DFT results

At the MS0 level, Ga4Se7S (P1, no. 1) (remark: doubtful) shows a hole conductivity effective mass (directional harmonic mean) of 1.626 m_e.

According to PBEsol, TaSi (tantalum silicide) (P2_13, no. 198) has a DOS within ~0.2 eV of EF of 0.331 states/eV per atom, an isotropic shear modulus μ (Hill approximation) of 105.6 GPa, a Young's modulus (Voigt–Reuss–Hill average) of 270.6 GPa, an elastic stiffness constant C11 of 379.9 GPa, an elastic stiffness constant C12 of 118.5 GPa and an elastic stiffness constant C44 of 91.59 GPa.

At the revTPSS level, MoTaCN (Pmn2_1, no. 31) (keeping the TaNbCN lattice) shows a calculated band gap Eg of 0.00 eV.

At the r2SCAN level, SrAg2S2 (strontium silver sulfide) (I4_1/amd, no. 141) (under uniaxial strain of -1% in the [110] direction) shows a V/N of 23.8 Å3/atom.

At the LDA level, La2PSb (P4/mmm, no. 123) shows a DOS within ~0.2 eV of EF of 0.124 states/eV per atom.

According to PBEsol, CsAuZnTe2 (cesium gold zinc telluride) (Cmme, no. 67) has a formation enthalpy of -0.54 eV atom⁻¹.

According to PBEsol, Nb8TaW3 (C2/m) has an incompressibility of 211 GPa.

According to PET-OMat-S (machine-learned potential), In6PSb5 (Pmm2) has a V/N of 34.7 Å3/atom.

According to DD-RSH-CAM, Sc2O2S (P-3m1, no. 164) has a calculated band gap Eg of 3.93 eV.

According to BLYP, SrLaAgSeTe2 (Cmcm) has a formation enthalpy of -1.47 eV atom⁻¹.

According to PBEsol, Pt5Sn (P-1) has a V/N of 15.7 Å3/atom.

According to Tersoff (force field), BeO (P42/mnm) (-1.2% biaxial strain in the (001) plane) has an E(ε) − E(0) of 4.370 meV/atom and a mean biaxial stress (tension positive) of -7.481 GPa.

According to r2SCAN, Sn2AsS (R-3m, no. 166) has a V/N of 23.9 Å3/atom.

According to PET-OMat-S (machine-learned potential), SnGe5C2 (Cmm2, no. 35) (under 4 GPa pressure) has a softest optical mode frequency at q = 0 (negative if unstable) of 74.34 1/cm.

At the PBEsol level, CsRbMg2P2 (P4mm) shows an elastic stiffness constant C13 of 13.67 GPa, an elastic stiffness constant C33 of 26.37 GPa, an elastic stiffness constant C44 of 12.84 GPa, a Poisson's ratio νH in the Hill approximation of 0.201, an isotropic aggregate VP of 3.795 km s⁻¹ and a transverse wave speed cT in a polycrystalline solid of 2.322 km s⁻¹.

At the rev-vdW-DF2 level, Cd2OSe (P3m1) (at 1 GPa) (remark: without LO-TO splitting) shows a highest Γ-point phonon frequency of 394 1/cm.